Computed values

Compound; Symmetry; System; Theory; Remark; E_f [eV]
haydeeite (MgH6Cu3O6Cl2); -; neutral oxygen vacancy (V_O), 36-atom cell, from the pure elements; PBEsol; -; 2.92
rhombohedral PdNi3Se6; R3; neutral antisite palladium on the nickel sublattice (Pd_Ni) (site 3 of 3), 30-atom cell, from the pure elements; BEEF-vdW; doubtful: it includes the strain energy of another functional's geometry; 0.28